Computed values

Compound & Case & Functional & Remark & Segregation energy relative to a substitutional site in bulk Ir (negative = favorable segregation) [eV] \\
\hline
Ti at the Σ5 (310)[001] symmetric tilt grain boundary in fcc Ir & substituting on the most open Ir site, one solute atom per 0.94 nm² & r²SCAN & this method missed its lab check & -0.03 \\
interfacial P in the Ir(111)/N-TiN(111) coincidence interface (N-terminated TiN) & most stable interstitial site, solute density one per 1.02 nm², cells matched 16:13 at the surfaces, in-plane twist 13.9°, TiN strains 0.8% and 0.8% & r²SCAN & not checked against measurements; an idealized interface, with no sites tried inside the TiN & -2.58 \\